DFT results

HF + Si(OH)(SiH3)3 → SiF(OH)(SiH3)2 + SiH4 (in water), undissociated molecules at 1 mol/L in pure water, no explicit solvent by LC-ωPBE-D3(BJ)/SMD//B3LYP-D4 (remark: checked against only a few measurements; the continuum hydrates HF too weakly) -> ΔG_rxn at 25 °C -116.9 kJ mol⁻¹
amorphous Ga-Zn-O with Ga:Zn = 1:1, O atom (bonded to 2 Ga and 2 Zn; 3.47 Å from the defect) at an O vacancy holding one H (charge +1; as H on metal; the missing O was bonded to 2 Ga and 2 Zn; nearest metals Zn at 1.6 Å, Zn at 1.9 Å, Ga at 3.1 Å, Zn at 3.1 Å and Ga at 3.2 Å) by LAK on r²SCAN geometries (remark: such values missed their lab check; a learned potential made the glass; includes a lasting rearrangement of the glass) -> ¹⁷O quadrupolar coupling constant C_Q -3.20 MHz
one added water molecule (whole or as two hydroxyls) in amorphous In-Zn oxide (In:Zn = 5:1), at a site beside a void where it rests at charge 0 as two hydroxyls, with O bonded to Zn at 2.00 Å, In at 2.27 Å, In at 2.28 Å, and O bonded to Zn at 2.10 Å, In at 2.20 Å, In at 2.22 Å by HSE06 hybrid DFT (remark: a learned potential made the glass; not checked against measurements, and a related check on crystals missed; one site in one model) -> energy of the dissociated state (two OH groups) relative to the molecular state -0.88 eV
N at the coincidence interface of Rh(111) with N-terminated wurtzite AlN(000-1), substituting on the most compressed Rh site, one solute atom per 0.75 nm², matched at 4:3 surface cells, rotated by 30°, AlN strained by -0.1% and -0.1% by r2SCAN meta-GGA (remark: not checked against measurements; an idealized interface, with no sites tried inside the AlN; the solute relaxes over 1 Å off that site) -> solute binding energy relative to an interstitial site in bulk Rh, negative if bound 0.03 eV
extra Cu atom in PSG with P:Si = 1:8, charge 0, mean over cells' lowest sites by r2SCAN meta-GGA (remark: the glass is a bond-switching model) -> QB(Cu) 0.61 e, net spin moment 1 μ_B
Ba-doped tetragonal (P42/nmc) Hf0.5Zr0.5O2 with Ba on 3.12% of cation sites and compensating vacancies on 1.56% of O sites, stress-free, one quasi-random Zr16Hf15BaO63 cell by r²SCAN+rVV10 (remark: not checked against measurements; the tetragonal cell is distorted, and is tetragonal only on average) -> Hill average of the bulk modulus, KH 208 GPa, Hill shear modulus, GH 77 GPa
bare a-InGaZnO4, F atom (bonded to Xe, and to Ga of the surface) of intact adsorbed XeF2, coverage 0.86 per nm² by r²SCAN ΔSCF on r²SCAN+rVV10 geometries (remark: not checked against measurements; one small patch, and a learned potential made the glass; at best metastable, as a reacted form is lower; less sure, as electrons probably drifted into a level that the hole pulls down) -> F 1s binding energy shift relative to F bonded to Xe in gas-phase XeF2 -0.16 eV, screening contribution to the F 1s binding energy shift with respect to F bound to Xe in gaseous XeF2 -2.04 eV
amorphous 2:2:1 indium-gallium-zinc oxide, O atom (bonded to 3 In and 1 Ga at 1.88 to 2.43 Å), defect-free, quenched sample 7 by LAK on r²SCAN geometries (remark: such values missed their lab check; a learned potential made the glass) -> ¹⁷O quadrupolar coupling constant C_Q -3.12 MHz
W at the Σ7 (21-30)[0001] symmetric tilt grain boundary in hcp Ru, one solute atom per 0.61 nm² by r2SCAN meta-GGA (remark: only its sign was checked against measurements; the host has moments that may be an artifact) -> Rice-Wang change in cleavage work per impurity atom (negative when embrittling), impurity left in place on cleavage 0.50 eV, solute-induced change in work of separation, without solute migration to a more stable surface site 0.13 J/m²
SBr + Br channel of gas-phase SBr2 dissociation by CCSD(T)//ωB97X-D3(BJ) (remark: not checked against measurements) -> bond dissociation energy D_0 2.01 eV
SiO2 (amorphous, OH coverage 4.1 nm⁻²), reaction O-H* + InMe3 → O-InMe2* + CH4 (first ligand exchange), 1.45 nm² cell by r²SCAN+rVV10 (remark: one patch of a glass that a learned potential made) -> zero-point energy correction to the activation barrier from the adsorbed state -0.11 eV, ΔZPE‡ relative to the separated reactants -0.06 eV, zero-point energy correction to the adsorption energy before reaction 0.05 eV, zero-point energy correction to the reaction energy (separated reactants to separated products) 0.01 eV
gas-phase ion-pair formation e⁻ + InMe2(OiPr) → InMe2⁺ + OiPr⁻ + e⁻ by ωB97M-V//ωB97X-D3(BJ) (remark: not checked against measurements) -> thermochemical threshold Eth(0 K) 7.55 eV
SiC in P6_3mc, hexagonal, substitutional B on the C site at the (5,3) triple Shockley stacking fault on the (0001) plane, 4H polytype, Zhdanov numbers counted towards the Si face, charge -1 by r²SCAN (VASP) -> Bader charge of B at the site nearest the fault plane -2.6 e, minimum B–Si separation for the site nearest the fault plane 1.907 Å, B off-site displacement (site nearest the fault plane) 0.00 Å, Q_Bader(B), far from the fault -2.6 e, shortest B–Si bond length far from the fault 1.906 Å, off-center displacement of B far from the fault 0.01 Å
HF adsorbed on the Si-terminated TaSi2(10-12) surface by r²SCAN+rVV10//rev-vdW-DF2 (remark: the same calculation in rev-vdW-DF2 missed its lab check on binding energies) -> harmonic Gibbs free energy of adsorption at 10 Pa and 200 °C 0.69 eV, harmonic Gibbs free energy of adsorption at 10 Pa and 300 °C 0.87 eV, harmonic Gibbs free energy of adsorption at 10 Pa and 400 °C 1.05 eV
H2O adsorbed on the β-Si3N4(0001) surface bearing 6.0 Cl and 6.0 NH groups per nm², coverage 0.67 per nm², intact by ωB97M-V//r²SCAN+rVV10 (remark: not checked against measurements; at best metastable, as a reacted form is lower in r2SCAN+rVV10) -> electronic adsorption energy ΔE_ads, exothermic negative -0.16 eV
the gas-phase dissociation Ru(CO)4(NMe3)⁺ → Ru(CO)4 + NMe3⁺ by ωB97M-V//ωB97X-D3(BJ) (remark: not checked against measurements) -> energy change on dissociation at 0 K 2.24 eV
wurtzite GaN with 6.25% Zn and 2.08% Mo on the cation sublattice, stress-free, one quasi-random Ga44Zn3MoN48 cell, single domain by r²SCAN+rVV10 (remark: not checked against measurements) -> elastic constant C11 348 GPa, elastic constant C12 135 GPa, elastic constant C13 98 GPa, elastic constant C33 374 GPa, elastic constant C44 90 GPa
bixbyite In2O3, Cu_{In}, charge -1, spin 1/2, on the In site with 6 O at a mean 2.19 Å, about C2 symmetry, nucleus: Cu with 4 O at 1.99 to 2.17 Å, part of the defect and with the most spin by PBEsol on HSE06 geometries (remark: transition-metal guests' couplings missed their lab check; much of the isotropic part may be the PAW potential's error; the orbital term is left out, and may be large) -> isotropic ⁶³Cu HFCC -287 MHz
gas-phase ion-pair formation e⁻ + HfCl3(dmp) → HfCl2(dmp)⁺ + Cl⁻ + e⁻, dmp: 3-dimethylaminopropyl by r²SCAN-D4//ωB97X-D3(BJ) (remark: not checked against measurements) -> thermochemical threshold Eth(0 K) 6.95 eV
a 4-layer stack of MoS2 in AbA CaC BcB CbC stacking, sites lettered from the bottom, anions in capitals by rev-vdW-DF2 with spin-orbit coupling (remark: not checked against measurements) -> layer-projected weight of the conduction band minimum (CBM) on layer 1 from the bottom 5 %, layer-projected weight of the conduction band minimum (CBM) on layer 2 from the bottom 24 %, layer-projected weight of the conduction band minimum (CBM) on layer 3 from the bottom 49 %, layer-projected weight of the conduction band minimum (CBM) on layer 4 from the bottom 22 %
a-SiO2 with OH:Si = 1:6 (Si36O75H6 cell), reaction Si-OH + H2 → Si-H + H2O of one molecule with one Si-OH bond, at one 1.62 Å bond picked as typical, with the attacked Si bonded to 4 O, and the leaving O to 1 H and 1 Si at an angle of 124° to the bond by r²SCAN+rVV10 (remark: barely checked against measurements; the glass is a bond-switching model; probably about 0.2 eV too low, to judge by coupled cluster on molecules) -> ETS (vs. free gas + empty glass) 2.27 eV, energy barrier relative to the most stable pre-reaction complex at the bond 2.23 eV
an extra La atom in fluorosilicate glass (SiOF) with 7% F, charge 0, mean over cells' lowest sites by r2SCAN meta-GGA (remark: this method missed its lab check; the glass is a bond-switching model) -> distance between La and the closest atom 2.14 Å
NiAl in Pm-3m, cubic, freestanding 0.72 nm thick membrane with (100) surface orientation, made, 5 atomic layers, both faces Al-terminated, 300 K, current along [011] by RPBE on rescaled r²SCAN geometries (remark: not checked against measurements; a slightly lower magnetic state may exist) -> conductance per unit width in the ballistic limit (Fermi energy shifted by -0.2 eV) 9.21 G₀/nm, conductance per unit width in the ballistic limit (Fermi energy shifted by -0.1 eV) 10.7 G₀/nm, conductance per unit width in the ballistic limit (Fermi energy shifted by +0.1 eV) 12.6 G₀/nm, conductance per unit width in the ballistic limit (Fermi energy shifted by +0.2 eV) 12.8 G₀/nm
Os in P6_3/mmc, hexagonal, freestanding NW (wire axis ∥ [2-1-10], D = 0.96 nm), 14 atoms per repeat, 300 K, current along the wire by r2SCAN meta-GGA (remark: not checked against measurements; magnetic here, unlike the bulk, perhaps spuriously; functionals differ widely on its moments; another spin state competes) -> ballistic-limit conductance (chemical potential shift Δμ = -0.2 eV) 13.8 G₀, ballistic-limit conductance (chemical potential shift Δμ = -0.1 eV) 14.8 G₀, ballistic-limit conductance (chemical potential shift Δμ = +0.1 eV) 15.1 G₀, ballistic-limit conductance (chemical potential shift Δμ = +0.2 eV) 14.8 G₀
non-crystalline HfSiO4, reaction Hf-O + HCl → Hf-Cl + H-O of one molecule with one Hf-O bond, at one 2.11 Å bond picked as typical, with the attacked Hf bonded to 6 O, and the leaving O to 1 Si and 2 Hf at angles of 92° and 135° to the bond by r²SCAN+rVV10 (remark: a learned potential made the glass; other bonds change too; the attacked bond doesn't fully break) -> ZPE correction to ΔE_rxn (relative to the separated gas molecule and glass) 0.16 eV
rock-salt MgO, In–vacancy pair moving on the Mg sublattice, path: the lowest for long-range travel, charge -1 by GGA-PBEsol (remark: a rival form or path lies close; not checked against measurements) -> lowest eigenvalue of the saddle-point elastic dipole tensor relative to the orientation-averaged ground state (positive for lattice expansion) -4.9 eV, intermediate principal value of the saddle-point elastic dipole tensor relative to the orientation-averaged ground state (positive = expansive) -1.6 eV, maximum eigenvalue of the elastic dipole difference P_saddle − ⟨Pgs⟩, with ⟨ ⟩ the average over orientations (positive = expansive) 14.7 eV
self-trapped holes (a peroxide at charge +2) in amorphous In-Ga-Zn oxide (In:Ga:Zn = 3:2:1), charge +2, as a peroxide ion, with O bonded to In at 2.24 Å, In at 2.29 Å, In at 2.45 Å, and O bonded to Ga at 2.00 Å, Zn at 2.02 Å by r2SCAN meta-GGA (remark: a learned potential made the glass; the holes would rather be in the valence band) -> O–O bond distance 1.494 Å, highest harmonic vibrational frequency of the defect atoms (host fixed) 828 cm^-1, mean Bader charge on those oxygen atoms -0.71 e
monoclinic (P21/c) Hf0.5Zr0.5O2 with Ba on 3.12% of the cation sites and compensating vacancies on 1.56% of the O sites, clamped to the polar phase's (111) plane at 0% biaxial strain, in its own lowest orientation, one quasi-random Zr16Hf15BaO63 cell by r²SCAN+rVV10 (remark: the monoclinic phase is strongly distorted) -> mean Bader charge on Ba atoms 1.54 e, mean Bader charge on Hf atoms 2.72 e, mean Bader charge on Zr atoms 2.68 e, mean Bader charge on O atoms -1.35 e
reaction Ti(N(CH3)2)3(NH2)(Cp)* + H* → Ti(N(CH3)2)2(NH2)(Cp)* + HN(CH3)2* on N/Ti-terminated TiN(100) by rev-vdW-DF2 (remark: the saddle is only one stage's, and another may be higher; DFT didn't follow the whole path) -> TS Ti···N distance (bond cleavage) 2.27 Å, length of the forming N-H bond in the transition state 1.50 Å, abs(ν_imag) at the TS, rigid slab 970 cm^-1, Bader charge on the adsorbate in the transition state (net) -0.36 e, ZPE correction to Ea,fwd 0.01 eV
m-ZrO2, Hf_{Zr}, in its lowest form at each charge by HSE06 hybrid DFT (remark: not checked against measurements) -> formation energy relative to the unstrained crystal at -1.5% hydrostatic volume strain, defect charge 0 -8 meV, formation energy relative to the unstrained crystal at +1.5% hydrostatic volume strain, defect charge 0 9 meV, formation energy at -2% (001) biaxial strain relative to the unstrained crystal, q = 0 -13 meV, formation energy at +2% (001) biaxial strain relative to the unstrained crystal, q = 0 17 meV, formation energy change ΔE_form of the defect in charge state 0 (uniaxial stress ∥ [100], -1% strain) -2 meV, formation energy change ΔE_form of the defect in charge state 0 (uniaxial stress ∥ [100], +1% strain) 3 meV
hydrolysis of the Si–C bond in Si(OH)3-CH2CH2SiH3 (a cluster model of SiC or SiCO) by water in aqueous solution, 3 further explicit waters, in pure water, direct path with no adduct by PBE0-D3(BJ)/SMD//B3LYP-D4 (remark: this method missed its lab check; the change with temperature is unreliable) -> log10 of the per-bond transition state theory rate in s⁻¹ at 80 °C in pure H2O -17.8, log10 of the per-bond transition state theory rate in s⁻¹ at 160 °C in pure H2O -13.9
removal of a neutral CO fragment from YCl3(CO)⁺ in vacuum to leave YCl3⁺ by ωB97M-V//ωB97X-D3(BJ) (remark: not checked against measurements) -> energy change on dissociation at 0 K 0.80 eV